Computed values

With DFT-r2SCAN, we obtain for KPdF₆ in R-3m an absorption cross section per unit volume of a small sphere in water from 400 to 700 nm of 3.6 μm²/μm³ and an absorption cross section per unit volume of a small sphere in water from 700 to 1350 nm of 6.5 μm²/μm³. Calculations on Co₂TaAl in P4/mmm with DFT-r2SCAN yield an electron occupation of the 3d subshell per cobalt atom of 7.8, a normalized first moment of the occupied Co 3d projected density of states about EF of -2.39 eV, an electron occupation of the 5d subshell per tantalum atom of 4.1, a normalized first moment of the occupied Ta 5d projected density of states about EF of -3.07 eV, an electron occupation of the 3p subshell per aluminum atom of 2.5 and a normalized first moment of the occupied Al 3p projected density of states about EF of -3.91 eV. With r2SCAN+rVV10, we obtain for C₁₄H₁₄N₄O₆ in P-1 a distance to the convex hull of 181 meV atom⁻¹, an atomisation energy per atom of 5.05 eV atom⁻¹ and a mass per unit volume of 1.71 g cm⁻³. With DFT-r2SCAN, we obtain for VW₃Mo₄ in Pmmm a C11 of 503 GPa, a C12 of 171 GPa, a C13 of 171 GPa, a C22 of 450 GPa, a C23 of 223 GPa and a C33 of 446 GPa. Calculations on Na₂TlAsS₄ in Pmn2₁ with r2SCAN+rVV10 yield a distance to the convex hull of 36 meV atom⁻¹, an atomisation energy per atom of 3.21 eV atom⁻¹, a mass per unit volume of 3.80 g cm⁻³ and a formation enthalpy with spin-orbit coupling of -0.691 eV atom⁻¹. With DFT-r2SCAN, we obtain for Mg₂RhGa₃ in C2/c an average Bader charge of Mg of 1.55 e, an average Bader charge of Rh of -2.01 e and an average Bader charge of Ga of -0.37 e. With r2SCAN+U, we obtain for K₂CuPu₃O₁₂ in P-1 a minimum Pu–O interatomic distance of 1.76 Å, a minimum Cu–O interatomic distance of 1.92 Å and a minimum K–O interatomic distance of 2.80 Å. With DFT-r2SCAN, we obtain for Pd₇Ge₂Te in I4/mmm an electron occupation of the 5s subshell per tellurium atom of 1.8, a normalized first moment of the occupied Te 5s projected density of states about EF of -12.21 eV, an electron occupation of the 5p subshell per tellurium atom of 4.0 and a normalized first moment of the occupied Te 5p projected density of states about EF of -4.73 eV.